{"formula": "rhombohedral Zr3O(0001) on a cubic Nb(111) substrate, fit 3", "xc": "r2SCAN+rVV10", "W_sep [J/m²]": 3.73, "shortest nearest-neighbour distance across the interface [angstrom]": 2.67, "work function difference (film minus the substrate) [eV]": 0.583}
{"formula": "tetragonal Sn(100) on a tetragonal V8N(210) substrate, fit 4", "xc": "r2SCAN+rVV10", "W_sep [J/m²]": 3.47, "shortest nearest-neighbour distance across the interface [angstrom]": 2.76, "work function difference (film minus the substrate) [eV]": -0.0443}
{"formula": "orthorhombic Ba3GeO(010) on a monoclinic BiVO4(010) substrate", "xc": "r2SCAN+rVV10", "W_sep [J/m²]": 1.21, "shortest nearest-neighbour distance across the interface [angstrom]": 2.13, "interface dipole [eV]": -2.69}
{"formula": "NaF(001)/W(110) interface", "xc": "r2SCAN+rVV10", "remark": "this method failed a lab check: a work of adhesion's change between two substrates", "W_sep [J/m²]": 0.450, "work of adhesion (capped at twice the metal surface energy) [J/m²]": 0.453, "equilibrium wetting angle θeq [°]": 152}